Simulation summary

1. BeHgGeSe₄ (space group I-4): HISS mean electron effective mass 0.16 electron masses
2. AgBGeO₄ (space group I-4): HSE06 computed smallest direct gap 4.205 eV
3. TaCr₂C₂N (space group Amm2): MACE-MPA-0 (machine-learned potential) highest zone-centre vibration of the computed cell 520.9 cm⁻¹
4. titanium sulfide (Ti₂S) (space group P-3m1), constrained to the Zr₂S lattice: PBEsol (remark: doubtful) resistivity from phonons at 300 K (in the basal plane) 121.8 μΩ cm, resistivity from phonons at 300 K (along c) 89.04 μΩ cm, electron-phonon coupling constant λ 0.224, electrons' mean free path at 300 K 4.254 nm [expt.: unstrained Ti2S (Pnnm): resistivity 300 μΩ cm (293 K)]
5. Ca2AuCu (space group P4/mmm): HSE06 bulk modulus 41 GPa
6. Ti-Mo-Rh compound Ti₃Mo₂Rh (space group P4/mmm): r²SCAN (remark: without LO-TO splitting) highest zone-center phonon frequency 303 cm⁻¹
7. WMo3S8 (space group P-6m2), +3.38% shear strain between [1-100] and [0001]: r²SCAN computed smallest direct gap 1.618 eV
8. yttrium tantalum selenide (Y₃TaSe₇) (space group Cmcm): r²SCAN+D3(BJ) (remark: doubtful: it includes the strain energy of another functional's geometry) formation energy -1.63 eV per atom
9. titanium aluminum nitride (Ti₂AlN) (space group R-3m): r²SCAN+rVV10 formation energy -1.27 eV per atom
10. Mg₄Se₃Te (space group Cm), +0.5% [010] uniaxial strain: r²SCAN lowest optical phonon at the zone centre (negative if imaginary) 51.30 cm⁻¹, mean electronic relative permittivity 4.460, long-wavelength refractive index (mean over directions) 2.112
11. GaAl2BN4 (space group I-42m): r²SCAN computed band gap 3.67 eV
12. Cd₄SSe₃ (space group Pm), (001)-plane biaxial strain: +0.8%: Stillinger-Weber (force field) (remark: without LO-TO splitting) highest zone-center phonon frequency 352 cm⁻¹
13. YBiO2I2 (space group P4mm), +2% biaxial strain in the (001) plane: HSE06+D3(BJ) volume 23.2 Å³ per atom
14. calcium magnesium bismuth bromide (CaMgBiBr) (space group R-3m): rVV10 (remark: without LO-TO splitting) highest zone-center phonon frequency 234 cm⁻¹
15. PbB₂ZrS₅O (space group P1): LDA formation energy -1.13 eV per atom
16. In₃AlP₃As (space group Pmm2): r²SCAN0 computed smallest direct gap 2.447 eV
17. SrCaNI (space group P-3m1), (0001)-plane biaxial strain: -0.5%: PBEsol static dielectric constant 15.4
18. Mg-Li compound MgLi₅ (space group P-62m): PBEsol density of states within about 0.2 eV of the Fermi level 0.467 states/eV per atom
19. La₄TeSe₃At₄ (space group Cm): r²SCAN+D3(BJ)-ATM volume 40.4 Å³ per atom
20. pyrite-type SiN₂, +2% [111] uniaxial strain: N12 (remark: without LO-TO splitting) highest zone-center phonon frequency 1013 cm⁻¹
21. F (space group Fmmm), external pressure of 2 GPa: r²SCAN computed smallest direct gap 2.698 eV
22. Zr₂Mo₂C₃Si (space group Imm2): HSE06 (remark: doubtful: it includes the strain energy of another functional's geometry) formation energy -0.07 eV per atom
23. cubic BAs (space group F-43m), external pressure of 3 GPa: r²SCAN+D4 static dielectric constant 9.3
24. Pb4Hg2Se3Te3 (space group Cm): PBEsol lowest optical phonon at the zone centre (negative if imaginary) 16.89 cm⁻¹